Crystal  System  Theory  Remark  Result
α-GaN  diffusion of gallium-site silicon via gallium vacancies, path: the lowest for long-range travel within one plane, charge -2  r²SCAN  a rival form or path lies close; not checked against measurements  migration energy Em at ΔV/V0 = -1.5% (hydrostatic) 3.451 eV; migration energy Em at ΔV/V0 = +1.5% (hydrostatic) 3.612 eV; hopping barrier for (001) biaxial strain of -2% 3.399 eV; hopping barrier for (001) biaxial strain of +2% 3.615 eV; diffusion barrier for the most favourable orientation under uniaxial [100] loading, strain -1% 3.414 eV; diffusion barrier for the most favourable orientation under uniaxial [100] loading, strain +1% 3.503 eV
amorphous HfO2 with 6.7 OH per nm²  tetrakis(dimethylamido)hafnium adsorbed on a full inhibitor layer of chlorotrimethylsilane (bound by SiMe3Cl + H* → SiC3H9* + HCl; 2.5 per nm²), 1.19 nm² cell  transition-state theory on r²SCAN+rVV10  not checked against measurements; one patch of a glass that a learned potential made; with estimated vibrations  Arrhenius activation energy Ea,des for desorption of the intact molecule, T = 250 °C 0.79 eV; log₁₀ of the Arrhenius prefactor for desorption of the intact molecule, in s⁻¹, at 250 °C 19.1; log10 of the first-order rate constant for molecular desorption in s⁻¹ at 150 °C 9.6; log10 of the first-order rate constant for molecular desorption in s⁻¹ at 250 °C 11.4; log10 of the first-order rate constant for molecular desorption in s⁻¹ at 350 °C 12.7